Calculated properties

[LDA] Sb₅GaP₅As in Pmm2: calculated energy band gap = 0.00 eV
[r2SCAN+rVV10] MoSnSe₄ in Cm, under an applied pressure of 4 GPa: calculated energy band gap = 0.00 eV
[evGW0@PBEsol] Cu₄La₄O₄SSe₃ in P4mm, ε_[110] = +0.8%, uniaxial: calculated energy band gap = 2.69 eV
[r2SCAN] Zn₂Pb₂SSe₃ in R3m, cell parameters taken from Pb₂Cd₂SSe₃: calculated energy band gap = 1.02 eV
[BEEF-vdW] MoCo3 in R-3m: calculated energy band gap = 0.00 eV
[BEEF-vdW] Hg3MgS4 in Amm2, +1.2% shear strain between [001] and [010]: calculated energy band gap = 0.24 eV
[HSE06+D3] Au₂N₄TeSe in P1̄, P1̄ ordered phase, 67% dissimilar pairs: calculated energy band gap = 1.62 eV
[r2SCAN+rVV10] Mn5Fe in Cm, +1.6% biaxial strain in the (100) plane: calculated energy band gap = 0.00 eV
[LDA] Al₂InCr in I4/mmm: calculated energy band gap = 0.00 eV
[M06-SX] D022 Al₃Ta in I4/mmm: calculated energy band gap = 0.00 eV [measured: band gap = 0 eV (metallic, no gap)]
[PBEsol] AlGa₃Au₂Ca₂ in Cm, under an applied pressure of 4 GPa: calculated energy band gap = 0.00 eV
[HSE06] Na2PbI4 in Imma: calculated energy band gap = 2.04 eV
[LDA] Ni₃Pt₂Ru₃Mn₂ in P4/mmm: calculated energy band gap = 0.00 eV
[PBEsol+DMFT] V3FeAl2C2 in P3m1: calculated energy band gap = 0.00 eV
[MN15-L] Pt₂NiCo₂ in R3m: calculated energy band gap = 0.00 eV
[HSE06] chalcopyrite CdGeP2 in I-42d, +4.5% biaxial strain in the (001) plane, other dimensions held: calculated energy band gap = 1.04 eV [measured: unstrained CdGeP2 (I-42d): band gap = 1.8 eV (0 K)]